We ran HSE06 on CsK₃NiO₄ (space group Cm, No. 8) and found that its mean bond length at the Cs site for 4-fold coordination is 2.867 Å and its mean bond length at the K site for 4-fold coordination is 2.745 Å.

When CsRb₃Au₄O₄ (space group Imm2, No. 44) is calculated with HSE06, the mean bond length at the Cs site for 4-fold coordination is 3.005 Å.